At the hybrid DFT (HSE06) level, ScAgCr2O8 (I-4m2, no. 119) (pressurized to 4 GPa) shows a change in volume of -3.547 %.

At the DFT (r2SCAN) level, Ga6NP4As (P3m1) (at 7.5 GPa) shows a change in volume of -6.858 %.

According to r²SCAN+rVV10, C15Bi2O15W3 (P-1, no. 2) (pressurized to 1 GPa) (remark: doubtful: two programs disagree under rVV10) has a change in volume of -6.490 %.

According to r²SCAN+D3(BJ), PtTiNb2S8 (P3m1, no. 156) (pressurized to 1.5 GPa) has a change in volume of -3.371 %.

At the DFT (r2SCAN) level, In3Ga4Sb3As4 (R3m) (at 1.5 GPa) shows a change in volume of -2.477 %.

At the r²SCAN+D3(BJ) level, TaWSSe3 (P-3m1, no. 164) (pressurized to 8 GPa) shows a change in volume of -10.67 %.

At the DFT-PBEsol level, FeCo2Ni9 (P4/mmm, no. 123) (pressurized to 2 GPa) shows a change in volume of -0.848 %.

According to hybrid DFT (HSE06), α-niobium dioxide (I4_1/a, no. 88) (pressurized to 6 GPa) has a change in volume of -2.261 %.

According to DFT (r2SCAN), Ga2AlN2P (P3m1) (at 20 GPa) has a change in volume of -10.89 %.

According to DFT (r2SCAN), W5Al2C3 (R-3m) (at 15 GPa) has a change in volume of -5.284 %.

At the hybrid DFT (HSE06) level, LaLuAl2O6 (P-3m1, no. 164) (pressurized to 10 GPa) shows a change in volume of -5.045 %.

At the DFT (r2SCAN) level, Pd3Te8 (R-3, no. 148) (pressurized to 4 GPa) shows a change in volume of -5.129 %.

According to HSE06+D3, Te2Se (R3m, no. 160) (pressurized to 0.5 GPa) has a change in volume of -2.426 %.

At the DFT (r2SCAN) level, ZrPd8 (I4/mmm) (at 2 GPa) shows a change in volume of -1.060 %.

At the r²SCAN+D3(BJ) level, C32H16O6 (P21/c) (at 2 GPa) (remark: doubtful: two programs disagree under rVV10) shows a change in volume of -10.22 %.

According to HSE06+D3, CH4N2Se (P4/nmm, no. 129) (pressurized to 1 GPa) has a change in volume of -4.752 %.